First-principles data

AgCuCo2W2Ti2 (No. 6), (1+1) SL / r²SCAN / K_0 190 GPa
ordered BaZn0.5Hg0.5O2 (No. 10), (1+1) SL / SevenNet-l3i5 (machine-learned potential) / K_0 43 GPa